{"formula": "orthorhombic CsU₂O₄F₅", "sg": "Cmcm", "xc": "DFT-r2SCAN", "electron density of states mass [m_e]": 16, "effective density of conduction states at 300 K [per cm³]": 1.5e+21, "distance to the next conduction band [eV]": 0.00, "hole mass [m_e]": 6.5, "hole density of states mass [m_e]": 5.3, "effective density of valence states at 300 K [per cm³]": 3e+20}
{"formula": "monoclinic Li₃MnCl₆", "sg": "P2₁/c", "xc": "r2SCAN+U", "electron mass (along b) [m_e]": 8.3, "electron mass (at 11° from a) [m_e]": 39}